DFT results

* Zr3S2Se4 in P-3m1, #164, under biaxial strain of +2% in the (0001) plane: rVV10+SOC strain energy per atom 8.029 meV per atom, ⟨σ∥⟩ (tension positive) 2.489 GPa
* GaBiO4 in Cmmm, #65, under +6.75% shear between [100] and [001]: r²SCAN strain energy per atom 10.76 meV per atom, shearing stress (τ) 4.368 GPa
* MgY3N in Pm-3m, #221, (001) in-plane biaxial strain of +3%, no out-of-plane cell relaxation: HSE06 strain energy per atom 19.96 meV per atom, ⟨σ∥⟩ (tension positive) 4.474 GPa
* orthorhombic magnesium silicon nitride, under biaxial strain of +0.75% in the (100) plane: r²SCAN strain energy per atom 1.369 meV per atom, ⟨σ∥⟩ (tension positive) 2.742 GPa
* Mg2BeS3 in Cc, #9, under +3% shear between [010] and [001]: r2SCAN+D3(BJ) strain energy per atom 2.028 meV per atom, shearing stress (τ) 1.123 GPa
* moganite (silicon dioxide) in C2/c, #15, under biaxial strain of +1.5% in the (100) plane: TM strain energy per atom 0.706 meV per atom, ⟨σ∥⟩ (tension positive) 0.994 GPa
* KTaO3 in Pm-3m, +3.6% shear strain between [110] and [001]: PET-OMAD-S (machine-learned potential) strain energy per atom 4.771 meV per atom, shearing stress (τ) 3.381 GPa
* ordered SrAuAs0.75P0.25 in Imm2, #44, (001) in-plane biaxial strain of -1.5%, no out-of-plane cell relaxation: r²SCAN strain energy per atom 3.343 meV per atom, ⟨σ∥⟩ (tension positive) -1.422 GPa
* VPd2Au in P4/mmm, -1.5% uniaxial strain along [100]: r²SCAN (remark: doubtful) strain energy per atom 2.637 meV per atom
* ScHfTaO6 in P42nm, #102, +1.5% [100] uniaxial strain: r²SCAN strain energy per atom 1.215 meV per atom, σ (uniaxial, tension positive) 2.180 GPa
* Pb3Sn3Se2Te4 in C2/m, #12, under biaxial strain of +1.5% in the (010) plane: SevenNet-0 (machine-learned potential) strain energy per atom 2.938 meV per atom, ⟨σ∥⟩ (tension positive) 0.934 GPa
* ordered Si0.5Ge0.5 in P-3m1, #164, under biaxial strain of -0.75% in the (0001) plane: PET-OMat-S (machine-learned potential) strain energy per atom 1.437 meV per atom, ⟨σ∥⟩ (tension positive) -1.412 GPa